{"formula": "CoPd₃", "sg": "#166", "case": "(112̄0) slab, 6.7 Å film", "xc": "SevenNet-0 (machine-learned potential)", "surface energy [J/m2]": 1.60}
{"formula": "Sr2Ga3", "sg": "Fdd2", "case": "(100) surface, 15.6 Å film", "xc": "r2SCAN meta-GGA", "surface energy [J/m2]": 0.70}
{"formula": "rammelsbergite (nickel diarsenide)", "case": "(100) slab, 7.1 Å film", "xc": "DFT-LDA", "remark": "doubtful: it includes the strain energy of another functional's geometry", "surface energy [J/m2]": 1.63}
{"formula": "K₂NaI₃", "sg": "#71", "case": "(100) slab, 9.5 Å film", "xc": "PBEsol+D3(BJ)", "remark": "doubtful: it includes the strain energy of another functional's geometry", "surface energy [J/m2]": 0.35}
{"formula": "Ga₃Al₂As₅", "sg": "#119", "case": "(100) slab, 6.0 Å film", "xc": "PET-MAD-S 1.6 (machine-learned potential)", "surface energy [J/m2]": 0.79}
{"formula": "Ge5S2Se2Te", "sg": "R3m", "case": "(11-20) surface, 5.9 Å film", "xc": "HSE06 hybrid DFT", "surface energy [J/m2]": 0.28}
{"formula": "Li₂InSbSe₄", "sg": "#119", "case": "(100) slab, 13.9 Å film", "xc": "r2SCAN meta-GGA", "surface energy [J/m2]": 0.25}
{"formula": "YZr₂N₃", "sg": "#164", "case": "(101̄0) slab, 14.2 Å film", "xc": "DFT-LDA", "remark": "doubtful: it includes the strain energy of another functional's geometry", "surface energy [J/m2]": 3.25}